Simulation summary

We ran DFT (PBE) on a sheet of YCI and found that its E_vac − EF is 4.39 eV.
When Hf3 N8 Nb4 Zr1 in No. 187 is calculated with PET-MAD-S 1.6 (machine-learned potential), the cell volume per atom is 11.1 Å3/atom.
When a sheet of TiSSe is calculated with DFT (LDA), the density of states within about 0.4 eV of the Fermi energy is 0.271 states/eV per atom.
When a sheet of WMoSe4 in C2/m (1 layer) is calculated with r²SCAN+D3(BJ), the CBM effective mass is 0.43 m_0.
When Hf1 Se6 Ta1 Zr1 in No. 8 is calculated with PBE+D3(BJ), the mean interlayer spacing ⟨d⟩ is 6.066 Å.
When the Au1 Cu1 Sn2(11-20) surface in No. 164 (8.6-Å-thick slab) is calculated with DFT (PBE), the density of states within about 0.2 eV of the Fermi energy is 0.482 states/eV per atom.
We ran SevenNet-0 (machine-learned potential) on Al2 Cu3 Fe3 in No. 166 and found that its G_VRH is 30.36 GPa, its VRH-averaged elastic modulus E is 84.66 GPa, its elastic tensor component C11 is 224.2 GPa, its elastic tensor component C12 is 96.03 GPa, its elastic tensor component C13 is 70.80 GPa and its elastic tensor component C33 is 275.2 GPa.
When layered perovskite Sr2VO4 is calculated with DFT (PBE), the net magnetization is 0.12 μ_B/atom.